Relaxed structures from a DFT study of the aqueous cleavage of the Ge-O bond of Ge(OH)3-OGe(OH)3 (a cluster model of GeO2) by H3PO4; 6 further explicit waters

They can include metastable forms and fragments. Learned potentials proposed many of the starting structures.

The reactants' complex (2 Ge, 21 H, 17 O and 1 P atoms, singlet), relaxed in B3LYP-D4 in a continuum of water:
41
pbc="F F F"
O -2.279 1.048 0.3
Ge -1.456 -0.221 1.202
O -2.175 -1.827 1.101
O -1.496 0.13 2.939
O 0.251 -0.214 0.663
Ge 1.413 -1.51 0.332
O 2.941 -0.59 0.229
O 1.41 -2.751 1.578
O 1.052 -2.31 -1.207
O -1.104 0.95 -4.453
P -0.842 0.305 -3.009
O -2.028 -0.734 -2.868
O -1.039 1.453 -2.043
O 0.493 -0.392 -2.974
O 1.167 2.31 1.32
O -0.833 2.786 3.214
O 2.637 1.04 -2.054
O -1.606 -2.85 -1.357
O 0.977 2.768 -1.188
O 0.482 -1.662 3.89
H -1.847 1.2 -0.587
H -2.045 -2.25 0.215
H -1.274 1.079 3.118
H 3.72 -1.169 0.172
H 1.079 -2.384 2.445
H 0.89 -1.62 -1.915
H -0.981 0.331 -5.192
H -1.858 -1.551 -2.305
H 1.929 0.49 -2.474
H 0.98 1.352 1.203
H 0.473 2.613 1.947
H -1.57 3.379 2.994
H -0.517 3.086 4.081
H 2.892 0.521 -1.259
H 1.734 2.144 -1.526
H -1.903 -3.715 -1.68
H -0.619 -2.885 -1.301
H 0.128 2.291 -1.518
H 0.997 2.686 -0.162
H -0.224 -1.014 3.665
H 0.05 -2.312 4.466

The products' complex (2 Ge, 21 H, 17 O and 1 P atoms, singlet), relaxed in B3LYP-D4 in a continuum of water:
41
pbc="F F F"
O 2.337 1.78 1.09
Ge 1.23 2.686 0.025
O -0.197 2.965 1.02
O 2.124 4.175 -0.35
O 0.896 1.867 -1.513
Ge 1.007 -1.509 1.221
O 0.261 -2.875 2.025
O 2.29 -2.006 0.124
O 1.49 -0.387 2.494
O -2.624 -1.089 0.009
P -1.322 -0.768 -0.789
O -1.401 0.443 -1.663
O -1.077 -2.102 -1.566
O -0.173 -0.546 0.248
O -0.803 1.257 3.121
O 0.802 -2.067 -3.253
O -3.089 0.62 1.87
O 2.456 -0.331 -2.003
O -2.53 2.524 -0.164
O -0.819 -4.407 0.086
H 3.22 1.654 0.704
H -1.068 2.855 0.528
H 1.693 4.702 -1.043
H -0.117 -3.518 1.361
H 2.404 -1.368 -0.631
H 1.865 0.431 2.074
H -2.84 -0.438 0.77
H 0.025 1.387 -1.546
H -0.323 -2.083 -2.285
H -0.105 0.574 3.066
H -0.528 1.914 2.44
H 1.454 -1.409 -2.894
H 0.519 -1.715 -4.111
H -2.266 0.785 2.413
H -3.81 0.444 2.494
H 1.968 0.516 -1.846
H 3.322 -0.085 -2.363
H -2.226 1.858 -0.819
H -2.924 1.977 0.548
H -0.938 -3.694 -0.576
H -0.183 -5.018 -0.317

An intermediate (2 Ge, 21 H, 17 O and 1 P atoms, singlet), relaxed in B3LYP-D4 in a continuum of water:
41
pbc="F F F"
O 1.998 1.99 -0.183
Ge 1.394 0.608 0.773
O 1.643 0.928 2.482
O 2.372 -0.778 0.251
O -0.324 0.407 0.392
Ge -1.296 -1.05 -0.021
O -0.616 -2.285 -1.146
O -2.178 -0.038 -1.326
O -2.837 -1.433 0.797
O 0.193 -4.158 0.448
P 0.409 -3.289 1.76
O 0.087 -4.078 2.974
O 1.947 -2.889 1.801
O -0.392 -1.982 1.561
O -1.289 3.874 -0.999
O -0.402 -0.295 3.744
O -1.771 2.568 1.312
O -1.145 1.86 -2.578
O 1.623 -1.271 -2.295
O 1.413 1.402 -2.79
H 1.581 2.833 0.067
H 0.925 0.509 3.035
H 2.184 -1.024 -0.697
H 0.151 -1.921 -1.66
H -2.8 -0.56 -1.854
H -2.661 -1.977 1.582
H -0.085 -3.56 -0.316
H -1.223 2.682 -1.965
H 2.175 -2.127 1.192
H -1.5 3.489 -0.106
H -2.02 4.476 -1.208
H -0.161 -0.805 4.533
H -0.491 -0.965 3.026
H -1.285 1.752 1.052
H -1.298 2.902 2.089
H -1.562 1.04 -2.063
H -0.158 1.684 -2.711
H 2.16 -1.78 -2.92
H 1.583 -0.346 -2.64
H 1.904 1.88 -3.476
H 1.75 1.726 -1.918

An intermediate (2 Ge, 21 H, 17 O and 1 P atoms, singlet), relaxed in B3LYP-D4 in a continuum of water:
41
pbc="F F F"
O 0.874 -3.639 -1.029
Ge -0.03 -2.608 0.072
O 0.921 -2.258 1.533
O -1.555 -3.408 0.412
O -0.346 -1.023 -0.759
Ge 0.976 0.218 -1.67
O -0.343 0.493 -2.853
O 2.007 -1.251 -1.722
O 2.2 1.39 -2.404
O 0.856 1.247 -0.172
P 1.499 1.221 1.253
O 2.374 -0.082 1.364
O 0.466 1.351 2.32
O 2.526 2.393 1.321
O 3.968 2.571 -0.779
O -1.977 2.295 1.578
O -2.472 0.156 0.024
O -0.611 -1.042 3.296
O -3.093 0.595 -2.569
O -2.963 -1.674 1.93
H 1.5 -3.054 -1.51
H 0.332 -1.888 2.268
H -2.133 -2.865 1.013
H 3.378 2.109 -1.437
H 2.914 -1.035 -1.992
H 2.533 1.089 -3.264
H -2.121 0.58 -2.736
H 1.86 -0.952 1.41
H -1.072 2.035 1.878
H 4.766 2.024 -0.715
H 3.15 2.478 0.503
H -2.307 1.003 0.519
H -1.857 3.139 1.116
H -1.188 -0.531 -0.415
H -2.873 0.395 -0.848
H -0.336 -0.145 3
H -1.508 -1.188 2.92
H -3 -0.976 1.23
H -3.381 1.482 -2.834
H -3.87 -1.809 2.241
H -0.065 1.165 -3.497

An intermediate (2 Ge, 21 H, 17 O and 1 P atoms, singlet), relaxed in B3LYP-D4 in a continuum of water:
41
pbc="F F F"
O 2.241 2.92 0.334
Ge 1.652 1.51 1.255
O 1.917 1.79 2.968
O 2.649 0.149 0.689
O -0.056 1.288 0.846
Ge -1.005 -0.189 0.55
O -0.409 -1.288 -0.749
O -2.108 0.883 -0.671
O -2.541 -0.593 1.351
O 0.519 -3.267 0.704
P 0.771 -2.479 2.059
O 0.471 -3.334 3.23
O 2.3 -2.063 2.084
O -0.042 -1.159 1.962
O -2.33 -2.604 -2.224
O 0.025 0.387 4.285
O -3.975 -0.473 -1.888
O -0.979 2.233 -2.581
O 1.832 -0.307 -1.847
O 1.724 2.357 -2.315
H 1.859 3.761 0.638
H 1.254 1.3 3.531
H 2.44 -0.082 -0.257
H 0.372 -0.905 -1.237
H -2.862 0.373 -1.119
H -2.372 -1.18 2.105
H 0.2 -2.648 -0.016
H -1.337 3.133 -2.603
H 2.503 -1.244 1.54
H -1.578 -2.167 -1.758
H -2.025 -2.738 -3.134
H 0.355 -0.157 5.016
H -0.09 -0.239 3.536
H -4.702 -0.723 -1.297
H -3.476 -1.313 -2.064
H -1.622 1.404 -1.392
H 0.002 2.342 -2.498
H 2.338 -0.829 -2.487
H 1.831 0.629 -2.173
H 2.274 2.835 -2.954
H 1.979 2.688 -1.42

The reactants' complex (2 Ge, 21 H, 17 O and 1 P atoms, singlet), relaxed in B3LYP-D4 in a continuum of water:
41
pbc="F F F"
O 2.31 2.819 0.158
Ge 1.6 1.535 1.17
O 1.774 1.948 2.86
O 2.468 0.038 0.781
O -0.114 1.407 0.708
Ge -1.183 0.128 0.158
O -0.357 -1.183 -0.707
O -2.302 1.006 -0.968
O -2.204 -0.575 1.391
O 0.317 -3.245 0.919
P 0.671 -2.776 2.412
O 0.768 -3.995 3.264
O 2.136 -2.134 2.325
O -0.313 -1.695 2.821
O -2.205 -2.627 -2.221
O 0.321 0.362 4.395
O -3.777 -0.462 -2.311
O -1.232 2.687 -2.436
O 1.875 -0.36 -1.846
O 1.435 2.263 -2.404
H 2.077 3.714 0.459
H 1.233 1.348 3.461
H 2.374 -0.196 -0.179
H 0.462 -0.894 -1.209
H -2.971 0.391 -1.542
H -1.596 -1.088 2.006
H 0.083 -2.502 0.304
H -1.394 3.585 -2.107
H 2.212 -1.317 1.759
H -1.463 -2.198 -1.738
H -1.834 -2.896 -3.076
H 0.829 0.02 5.147
H 0.105 -0.438 3.84
H -4.612 -0.65 -1.853
H -3.273 -1.325 -2.334
H -1.837 1.745 -1.598
H -0.242 2.567 -2.429
H 2.355 -0.875 -2.512
H 1.771 0.559 -2.201
H 1.926 2.708 -3.111
H 1.809 2.602 -1.556
